inward diffusion of O at the Ni/Si-terminated NiSi(010) surface, axes b < a < c, the most weakly bound atom of an adsorbed layer of 10.4 O atoms/nm² (6 per cell), with the others left on the surface, from its most stable site up to 2.15 Å deep to that 2.15 to 4.3 Å deep; BEEF-vdW on rescaled rev-vdW-DF2 geometries (remark: not checked against measurements; a whole plane shifted sideways, so it may depend on the slab's size; metastable, as a structure with another adatom moved lies lower); zero-point-exclusive overall barrier height: 2.12 eV
CH3C(CH2)NH2* → CH3C(CH)NH2* + H* step on a θ-CuAl2(101) slab with mixed Al/Cu termination; r2SCAN+rVV10//rev-vdW-DF2 (remark: not checked against measurements); ΔE of reaction with adsorbates at infinite separation: -0.18 eV
wurtzite GaN (P63mc), B on Ga's site next to Fe on Ga's site, charge -1, spin 2, about C1 symmetry, nucleus: Ga with 4 N at 1.91 to 2.00 Å, 3.09 Å from the atom with the most spin; DFT-HSE06; nuclear quadrupole coupling constant (NQCC) of gallium-69: -16.6 MHz; η: 0.46; integrated spin magnetization in the atom's Voronoi volume: 0.004 electrons; site-projected net spin of s character (PAW sphere): 0.001 electrons; p-orbital spin population in the atom's PAW sphere: 0.002 electrons; atomic d spin population ρd (PAW sphere): 0.002 electrons
monoclinic hafnia (P21/c), N–Ti complex (N_i–Ti_Hf), net spin 1 μB at charge +2 and 0 μB at charge +1; r2SCAN + one-dimensional multiphonon theory with HSE06 coupling (remark: a lower electronic state was found; the host also self-traps holes; from an extrapolated curve; such values missed their lab check badly, and real capture can be far faster); hole-capture cross section of the +1 charge state at 300 K, direct multiphonon process: 2.7e-18 cm²
otherwise hydrogen-terminated Ge(001) 2x1 surface, reaction GeH3Cl(g) → GeH3* + Cl* (dissociative adsorption) at the two atoms of one dimer (bare Ge and bare Ge), 2.56 nm² cell; transition-state theory on RPBE//r2SCAN+rVV10 (remark: r2SCAN+rVV10 missed its lab check on barriers); log10 of the number of barrier crossings per second per free site from the gas at 1 Torr, 300 °C: -2.4; log10 of the number of barrier crossings per second per free site from the gas at 1 Torr, 400 °C: -1.8; log10 of the number of barrier crossings per second per free site from the gas at 1 Torr, 500 °C: -1.3
wurtzite AlN with In on 16.7% of the cation sites and Y on 16.7% of the cation sites, stress-free, one quasi-random Al32In8Y8N48 cell, lowest unconstrained path found for polarization reversal in 48 formula units; r2SCAN+rVV10; volume per cation site (TS): 25.05 Å³; c/a at the transition state: 1.617; calculated E_gap (at the transition state): 2.6 eV
P at the Cu(111)/TiN(111) coincidence interface with Ti-terminated TiN, one solute atom per 0.66 nm², matched at 4:3 surface cells, rotated by 30°, TiN strained by -2.4% and -2.4%; RPBE (remark: the same calculation in r2SCAN missed its lab check; an idealized interface, with no sites tried inside the TiN; the conductor would break within itself first); Rice-Wang change in work of separation per solute atom, solute on the TiN fracture surface (negative if embrittling): -1.33 eV
amorphous phase of In-Ga-Zn-O with 3:2:1 cation stoichiometry, Zn atom (bonded to 5 O; 2.75 Å from the defect) at interstitial H (charge -1; as H on metal; nearest metals In at 1.8 Å, Ga at 2.5 Å, Zn at 2.7 Å, In at 3.0 Å and Ga at 3.1 Å); DFT-r2SCAN (remark: not checked against measurements; a learned potential made the glass; usually not the lowest form at this charge; without the cell's charged background, about 0.2 eV higher per unit of positive charge; with the core hole its sign may differ); initial-state contribution to the Zn 1s binding energy shift from the average over Zn atoms in the defect-free film: -0.22 eV; initial-state Zn 1s core-level binding energy shift relative to the same atom in the defect-free structure: -0.21 eV
clean AlAs (110) facet, reaction AsH2C(CH3)3(g) → AsH2* + C(CH3)3* (dissociative adsorption; AsH2 goes to the As atom and C(CH3)3 to the Al atom) at two bonded surface atoms (bare Al and bare As), 1.36 nm² cell; RPBE//r2SCAN+rVV10 (remark: not checked against measurements); energy of adsorption before reaction, with negative values for bound states: -0.31 eV; energy change on going from the separated reactants to the product: 0.24 eV
H out-diffusion at the Si-terminated hexagonal MoSi2(10-11) surface, the most weakly bound atom of an adsorbed layer of 9.8 H atoms/nm² (7 per cell), with the others left on the surface, from its most stable site up to 2.15 Å deep to that on the surface; RPBE on rescaled rev-vdW-DF2 geometries (remark: not checked against measurements); zero-point-exclusive overall barrier height: 0.16 eV
a-GaZnO (Ga:Zn = 2:1), Zn atom (with a share of the trapped electrons; neighbours O at 2.04, 2.05 and 2.07 Å; nearest metal Ga at 2.42 Å; 5.19 Å from the defect) at interstitial H (charge -1; as a hydroxyl; nearest metals Ga at 2.4 Å, Ga at 2.6 Å, Ga at 2.8 Å, Ga at 2.9 Å and Ga at 3.1 Å); r2SCAN ΔSCF (remark: not checked against measurements; a learned potential made the glass; metals trap two of the electrons; without the cell's charged background, about 0.2 eV higher per unit of positive charge); XPS chemical shift ΔEb of the Zn 2p level relative to its mean in the defect-free film: -0.26 eV
bare rutile SnO2(110), ordered monolayer of the amine C8H19N (R-NH2 → RNH2*, R = octyl), 2.33 molecules per nm², 1 per cell; rev-vdW-DF2 (remark: sensitive to the slab's thickness); number of gauche dihedrals in the tail chains: 0 per cell; average number of bonds formed with the substrate: 1 per molecule; distance from the adsorbed molecule's N to the surface Sn it is bonded to: 2.26 angstrom
c-indium(III) oxide, vacancy–Ga complex (Va_In–Ga_In), on the In site with 6 O neighbours at a mean 2.19 Å and the In site with 6 O neighbours at a mean 2.19 Å, net spin 0 μB at charge -1 and 1 μB at charge -2, in a metastable form at charge -1; HISS (remark: a lower electronic state was found; one charge is never the lowest (negative U); one vibration describes it poorly; from an extrapolated curve; such values missed their lab check); S (q = -2, from the q = -1 geometry): 140
supported Fe_6 cluster on bare MgO(100), unreacted with the surface; r2SCAN+rVV10 (remark: this method missed its lab check; the flat form isn't level); heaped or upright minus flat-lying energy difference: -1.49 eV
uncovered (111) face of copper, N atom (bonded to 2 C and Hf, and to Cu of the surface; one of 2 alike) of intact adsorbed Hf(NEtMe)4, coverage 0.67 per nm²; PBEsol ΔSCF on r2SCAN+rVV10 geometries (remark: its lab check passed, but had no case like this); BE(N 1s) relative to the Fermi edge with single-line experimental calibration: 398.26 eV
interstitial In atom in the vicinity of the a-HfO2/a-In3GaZn2O8 interface, 0.7 Å into the amorphous In3GaZn2O8 from interface 1, bonded to 5 O at charge +3, bonded to 1 Hf + 3 O + 1 Zn at charge +1; DFT-HSE06 (remark: one site in one model; a metastable level; the glass itself may hold the carrier; this method missed its lab check); thermodynamic charge-state transition energy (+2/+1) measured from the valence band top of amorphous In3GaZn2O8: 1.80 eV; depth of the (+2/+1) defect level below the conduction band edge of amorphous In3GaZn2O8: 0.46 eV; thermodynamic charge-state transition energy (+2/+1) measured from the valence band top of amorphous HfO2: 2.19 eV; depth of the (+2/+1) defect level below the conduction band edge of amorphous HfO2: 3.36 eV